Simulation summary

Compound & Method & Impurity segregation energy from the bulk [eV] & ΔSBH for electrons [eV] & Volume expansion caused by the dopant [Å3] \\
\hline
Al substituting for Si in atomic layer 2 of the interface between amorphous Ti$_{0.62}$Si$_{0.38}$ and Si (site 3, coordinated by 1 Ti and 4 Si, sample 1) & r²SCAN (VASP, relaxed, force limit: 0.01) & -1.07 & 0.240 & 3.50 \\